Simulation summary

Formula & Space group & Theory & Energy of formation [eV per atom] \\
\hline
orthorhombic Ti$_{12}$GeW$_{2}$O$_{32}$ & Fmmm & r2SCAN+rVV10 & -3.1 \\